H interstitial close to the Ge(110)/GeO2 interface, d = 5.6 Å from interface 2 into a-GeO2, bonding: 1 O (q = +1), 1 O (q = -1)
functional: hybrid DFT (HSE06)
remark: one site in one model; a metastable level; its rebonding leaves an atom further out short of a bond; the H stays a proton, with its electrons on the stack's own atoms; this method missed its lab check
trap energy E_T − E_V for the 0/-1 transition, referenced to the Ge valence band: 0.37 eV
trap level depth E_c − E_t for the 0/-1 transition, relative to E_c of germanium: 0.29 eV
E_t − E_v (0/-1), a-GeO2: 3.68 eV
trap level (0/-1) below E_C of a-GeO2: 1.50 eV

a-InGaZnO (In:Ga:Zn = 4:2:3), O atom (neighbours Ga at 1.87 Å (which has 5 O), Zn at 1.97 Å (4 O), In at 2.11 Å (6 O); 3.07 Å from the defect) at an O vacancy (charge 0; the missing O was bonded to 1 In, 1 Ga and 1 Zn; nearest metals In at 1.4 Å, Zn at 1.9 Å, Zn at 2.7 Å, Ga at 3.1 Å and In at 3.4 Å), broadening = 1 eV, energy calibrated to expt. ZnO peak
functional: r2SCAN with a full core hole
remark: not checked against measurements; a learned potential made the glass
O K-edge absorption intensity at the top of peak 1 of 3 (as a cross section): 1.21 Mb
absolute height of the 2nd of 3 peaks in the oxygen K-edge absorption spectrum: 0.80 Mb
O K-edge absorption cross section at the 3rd of 3 peaks: 0.75 Mb

clean Ge(100)-p(2×2) with buckled dimers, band of the symmetric N-C stretch of CH3 bonded to N (the higher in wavenumber of 2 such; 3 modes per cell) at the reacting site after the step Hf(NMe2)4 → Hf(NMe2)3* + NMe2*, computational cell 1.3 nm² in area
functional: DFT (PBEsol)
remark: not checked against measurements; another conformer than in r2SCAN+rVV10; the product may have lower forms; rough, from few k-points
IR band intensity per simulation cell (sum over both field directions parallel to the surface): 430 km/mol

a free-standing (110) film of 4 cation layers cut from α-PbO2-type (Pbcn) TiO2, indexed on a 4.5 × 5.5 × 4.9 Å cell, with 3 H2O taken up on each face per 35 Å² cell
functional: one-shot HSE06 on r2SCAN+rVV10 orbitals and geometries
remark: not checked against measurements; some molecules are loosely bound and turn easily; sensitive to the arrangement of H
ionisation energy change ΔIE from the bare film (bulk band-edge reference, two-face average): -0.45 eV

amorphous In-Ga-O with In:Ga = 1:1, O atom (bonded to 2 In and 1 Ga; 2.29 Å from the defect) at an O vacancy holding two H (charge +2; as one H on metal and a hydroxyl; the missing O was bonded to 3 Ga; nearest metals Ga at 1.9 Å, Ga at 2.0 Å, Ga at 2.4 Å, In at 3.3 Å and Ga at 3.3 Å)
functional: DFT (r2SCAN)
remark: not checked against measurements; a learned potential made the glass; without the cell's charged background, about 0.2 eV higher per unit of positive charge; with the core hole its sign may differ
initial-state O 1s core-level shift (CLS) from the mean O binding energy in the defect-free film: -0.10 eV
O 1s binding energy shift without final-state effects, relative to the same atom in the absence of the defect: 0.26 eV

a Si dangling bond (backed by two Si and one O) near the interface of Al2O3 on Si(001), 0.6 Å into the Si from interface 2, the lower (001) face of Si against Al2O3, total charge 0, reaction: Si• + HCl → Si-Cl + H
functional: DFT (r2SCAN)
remark: one path at one site in one model; an end point may not be fully relaxed; not checked against measurements
E(separated products) − E(separated reactants): 0.31 eV

beta-Ga2O3 in C2/m, Zr on Ga's site next to a vacancy of Ga, on the Ga site with 4 O neighbours at a mean 1.84 Å and the Ga site with 4 O neighbours at a mean 1.84 Å, net spin 1 μB at charge +1 and 2 μB at charge 0, in a metastable form at charge +1
functional: hybrid DFT (HSE06)
remark: it has rearranged away from the named sites; one charge is never the lowest (negative U); may be a broken-symmetry spin state; the host also self-traps holes; its two charges lie on unlike sites; from an extrapolated curve; such barriers missed their lab check, and real ones can be far lower
classical hole capture barrier at charge 0 from the configuration coordinate diagram: 0.14 eV
Marcus barrier for hole capture in charge state 0: 0.17 eV

reaction Ru(C6H6)(chd)* → Ru(C6H6)* + chd* on Ru(10-15) precovered with 11.8 H per nm², 1.69 nm² cell, chd: 1,3-cyclohexadiene
functional: RPBE//rev-vdW-DF2
remark: an adsorbate's ring lies on the surface, and has nearly left its metal; DFT didn't follow the whole path; the reactant is unbound in this method, so this means little
activation energy from the adsorbed reactant: 0.54 eV

α-quartz SiO2, C substitutional on O adjacent to an interstitial Na atom (C_{O}–Na_{i}), charge 0, spin 1/2, about C1 symmetry, nucleus: Si with 3 O at 1.61 to 1.62 Å and 1 C at 1.82 Å, 1.82 Å from the atom with the most spin
functional: r2SCAN on HSE06 geometries
N↑ − N↓ in the atom's Voronoi cell: 0.011 electrons

diamond cubic Si, substitutional Sn dopant adjacent to an interstitial N atom (Sn_{Si}–N_{i}), net spin moment: 1 μB for charge 0, 0 μB for charge -1, metastable defect configuration for charge 0
functional: DFT (r2SCAN)
ΔQ (0/-1): 2.26 amu^½ Å
maximum atomic displacement between charge states 0 and -1: 0.30 Å

wurtzite GaN in P63mc, hexagonal, Mo substitutional on Ga (Mo_{Ga}), charge +1, spin 1, about C3v symmetry, nucleus: Ga with 4 N at 1.94 to 1.98 Å, 3.27 Å from the atom with the most spin, mean of 3 alike
functional: hybrid DFT (HSE06)
remark: the isotropic part lacks core polarization
gallium-69 contact hyperfine constant: 32.0 MHz
axial hyperfine coupling constant b of ⁶⁹Ga (with A∥ = a + 2b): 2.16 MHz

Pt in Fm-3m, cubic, freestanding 1.13 nm thick membrane with (111) surface orientation, made, 5-atomic-layer slab, ordered N adsorption on the top side at a coverage of 7.5 × 10¹⁴ atoms/cm², conduction along [10-1] at 300 K
functional: r2SCAN on rescaled PBEsol geometries
remark: not checked against measurements
Sharvin conductance per unit width: 17.6 G₀/nm
Sharvin conductance per unit area: 1.20 ×10¹⁵ S/m²
ballistic conductance per unit area relative to bulk: 0.588
electrical conductivity normalized to the bulk value for the same constant relaxation time: 0.382
ballistic conductance relative to the clean film along the same crystal direction: 0.647

oxygen vacancy with 2 incorporated hydrogen atoms near the interface of amorphous HfO2 on amorphous SiO2, 2.7 angstroms inside the HfO2 (amorphous) from interface 1
functional: hybrid DFT (HSE06)
remark: one site in one model; includes a wider rearrangement of the stack; a lower structure may be missing; the passivant doesn't stay bonded at the defect; not checked against measurements
binding energy of 2 H relative to free atoms (positive = bound), with the Fermi level at the valence band maximum of amorphous HfO2: 10.06 eV

the reaction Ti(N(CH3)2)2Cl* → Ti(N(CH3)2)2* + Cl* on Si/Ti-terminated C54-TiSi2(131) (axes a < b < c)
functional: harmonic transition-state theory on RPBE//rev-vdW-DF2
remark: the barrier may be too low, as DFT didn't follow the whole path
log10 of the forward rate coefficient in s⁻¹ at 200 °C: 6.0
log10 of the forward rate coefficient in s⁻¹ at 300 °C: 7.4
log10 of the forward rate coefficient in s⁻¹ at 400 °C: 8.3
log10 k_b (s⁻¹ per site, unit coverages) at 300 °C: 6.0

wurtzite CdS (P6₃mc) in which I replaces 6.25% of the S atoms, a dopant density of 1.2×10²¹ cm⁻³, non-SOC calculation, ordered array of charge-neutral dopants, undoped r2SCAN+rVV10 cell parameters
functional: DFT (r2SCAN)
remark: the same calculation in HSE06 missed its lab check
optical effective mass for E ∥ c (pure host, rigid bands, equal electron count): 0.487 m_e
conductivity effective mass perpendicular to c (pristine host, rigid-band model, same electron density): 0.519 m_e

baddeleyite (ZrO2), Sc substitutional on Zr (Sc_{Zr}), charge 0, spin 1/2, about C1 symmetry, nucleus: Zr with 7 O at 2.04 to 2.24 Å, 2.17 Å from the atom with the most spin
functional: PBEsol on HSE06 geometries
remark: a lower, rearranged state exists; the isotropic part lacks core polarization
b(⁹¹Zr) (axial hf coupling, A∥ = a + 2b): 0.33 MHz

RuSi in Pm-3m, cubic, Ti diffusing by the vacancy mechanism, substitutional on the Ru site, paired with V_Ru
functional: optB86b-vdW on r2SCAN geometries
remark: not checked against measurements
vacancy–solute binding energy, positive for attraction: 0.14 eV

reaction Rh(C2H4)2(Cp)* → Rh(C2H4)2* + (Cp)* on Rh(211) precovered with 7.3 CO per nm², slab area 1.78 × 10⁻¹⁴ cm² per cell
functional: optB88-vdW//rev-vdW-DF2
remark: the same calculation in rev-vdW-DF2 missed its lab check on clean surfaces' barriers; an adsorbate's ring lies on the surface, and has nearly left its metal; an adsorbed state may be short-lived; only an estimate, as no saddle converged; the top lies below the separated reactants or products
activation energy from the adsorbed reactant: -0.02 eV

thermal ALD of NiAl on Al-terminated NiAl(100) from Ni(Me-amd)2, then AlH3(N(CH3)3), doses: 10 Pa for 2 s then 100 Pa for 10 s, with 5 s purges, Me-amd: N,N'-dimethylacetamidinate
functional: a mean-field microkinetic model on rev-vdW-DF2 (worse than guessing on published processes)
remark: this model missed its lab check; growth from the precursor alone may be false; the precursor already loosens a ligand as it lands; the model has no sink for the precursor's carbon, so any that stays limits growth; saturation is unsure, as dense layers rebuild the surface; by-products leave only because the model's crowding weakens their binding; unlimited, CVD-like growth from an endless supply of gas, off the film's composition, with solid C favoured; the co-reactant alone keeps depositing its own metal
net GPC (Al, 200 °C): 310000 atoms/nm²
net GPC (Ni, 200 °C): 140 atoms/nm²

gas-phase ion-pair formation e⁻ + InCl(NEt2) → In(NEt2)⁺ + Cl⁻ + e⁻
functional: CCSD(T)//ωB97X-D3(BJ)
remark: not checked against measurements
0 K thermochemical limit for the reaction: 5.65 eV

gas-phase dissociative ionization e⁻ + Mo(CO)5(NMe3) → Mo(CO)4(NMe3) + CO⁺ + 2 e⁻
functional: r2SCAN-D4//ωB97X-D3(BJ)
remark: not checked against measurements
0 K thermochemical limit for the reaction: 15.44 eV

O-covered Ir(111) (0.25 ML, fcc sites, 2×2), N atom (bonded to O and Co, and to Ir of the surface) of intact adsorbed Co(CO)3(NO), θ = 0.98 nm⁻²
functional: r2SCAN+rVV10
remark: partly dissociated, with a bond stretched by over 18%; at best metastable, as a reacted form is lower
internuclear distance of the nitrogen-oxygen bond: 1.18 Å
internuclear distance of the nitrogen-cobalt bond: 1.95 Å
N(adsorbate)-Ir(surface) bond distance: 1.94 Å
height along the surface normal, measured from the adsorbate-free slab's topmost heavy atom: 0.8 Å

α-AlF3(01-12), five-coordinated site, ligand transfer F* + BCl3 → Cl* + BFCl2, which hands Cl to a top Al atom (originally bonded to 5 F; already with 1 Cl in place of as many F), periodic surface cell, 1.92 nm² in area
functional: r2SCAN+rVV10
remark: other bonds change too
zero-point correction to the adsorption energy before reaction: 0.02 eV

amorphous In2O3 (a-In2O3), In atom (bonded to 6 O at 2.11 to 2.32 Å), pristine structure from quench run 7
functional: r2SCAN with semicore states
remark: such values missed their lab check, which had only other elements; a learned potential made the glass; the sign means little, as η is near 1
¹¹⁵In nuclear quadrupole coupling constant (C_Q): -214 MHz

(Ba,Nb)-codoped ZrO2 in the non-polar Pbcn phase, with Ba on 6.25% and Nb on 12.5% of cation sites, fully relaxed, single Zr26Nb4Ba2O64 SQS
functional: r2SCAN+rVV10
volume/cation: 36.74 Å³

amorphous Ga-Zn-O with Ga:Zn = 5:1, O atom (bonded to 3 Ga at 1.80 to 1.91 Å), pristine structure from quench run 3
functional: LAK on r2SCAN geometries
remark: such values missed their lab check; a learned potential made the glass
C_Q (e²qQ/h) of ¹⁷O: 5.04 MHz

3C-SiC in F-43m, Ag on Si's site, 3C polytype, charge 0, spin 3/2, about Td symmetry, nucleus: Si with 4 C at 1.88 to 1.89 Å, 6.18 Å from the atom with the most spin, mean of 12 alike
functional: hybrid DFT (HSE06)
remark: the isotropic part lacks core polarization
isotropic ²⁹Si hyperfine parameter A_iso: -0.65 MHz
silicon-29 dipolar hyperfine coupling constant (A∥ − A_iso)/2: -0.34 MHz

BiSbTe3 in P2/m, monoclinic, Gd substitutional on Sb (Gd_{Sb}), alloy with ordered site occupancies
functional: hybrid DFT (HSE06)
remark: this method missed its lab check
only stable charge state: 0.00 e

zinc-blende CdTe, interstitial Pd atom (Pd_{i})
functional: hybrid DFT (HSE06)
remark: a lower state may be missing; this method missed its lab check on levels
PL band width W(300 K) for electron capture by the +1 state: 0.24 eV

adsorbate-free Al(111) surface, ordered monolayer of the sulfonic acid C8H18O3S (R-SO3H → RSO3* + ½ H2, R = octyl), 4.15 molecules/nm², 2 per cell
functional: optB88-vdW on rev-vdW-DF2 geometries
remark: not checked against measurements; noisy by about 0.05 eV
bare-surface work function Φ_0: 4.21 eV

oxidation of the Ge–Si bond in the SiGe cluster model Ge(OH)3-SiH3 by H2SO5 in aqueous solution, multi-step oxidation pathway, 3 extra explicit waters, 1 mol L⁻¹ pre-associated etchant
functional: B3LYP-D4/C-PCM
remark: this method missed its lab check; ωB97M-V's barriers for Ge and SiGe are far above those from measured etch rates
Gibbs energy change at 25 °C on going from the structure at the foot of the ωB97M-V barrier to the one at its top: 55.7 kJ mol⁻¹

α-CaF2, Se substitutional on F (Se_{F}), dopant-favourable growth limit, (Δμ_Se, Δμ_F) = (0, -4.05) eV with respect to the elements
functional: r2SCAN with HSE06 band edges
remark: an unsure finite-size correction; not checked against measurements
formation energy E_f of the defect with charge +5 for a Fermi level at the top of the valence band: -8.35 eV
formation energy E_f of the defect with charge +4 for a Fermi level at the top of the valence band: -6.78 eV
formation energy E_f of the defect with charge +3 for a Fermi level at the top of the valence band: -5.59 eV